First-principles data

Task: estimate the PBEsol on r²SCAN+rVV10 geometries result for a free-standing (110) slab of polar orthorhombic (Pca21) ZrO2 with 8 cation layers (c as the polar axis, uptake of 3 H2O per surface in a 37 Å² cell) (remark: not checked against measurements; sensitive to the arrangement of H).
Answer: abs(E_vac(top face) − E_vac(bottom face)) 0.01 eV